DFT results

[SCAN+rVV10] CuBi (space group Pmma): density of states within about 0.2 eV of the Fermi energy = 0.317 states/eV per atom
[hybrid DFT (HSE06)] La4NiPdN4 (space group Cmmm) (remark: doubtful: the average over energy may be far from the value at the Fermi level itself, and can even change the other way): density of states within about 0.2 eV of the Fermi energy = 0.033 states/eV per atom
[hybrid DFT (HSE06)] Al4CoNi2W (space group P4/mmm, #123): density of states within about 0.2 eV of the Fermi energy = 0.201 states/eV per atom, spin polarization near the Fermi level = 25.07 %, largest local magnetic moment (spin contribution) = 1.737 μ_B
[DFT-LDA] Cd2Sb2Zn (space group P3m1, #156), at the lattice parameters of Mg2ZnSb2: density of states within about 0.2 eV of the Fermi energy = 0.334 states/eV per atom